Simulation summary

1. Mo3W5N8 (C2/m, #12): vdW-DF-cx (remark: doubtful: it includes the strain energy of another functional's geometry) energy of mixing from MoN and WN in the P63/mmc structure 0.558 meV/atom
2. MoW7N8 (Imm2): r²SCAN+D3(BJ)-ATM (remark: doubtful: it includes the strain energy of another functional's geometry) energy of mixing from MoN and WN in the P63/mmc structure 7.614 meV/atom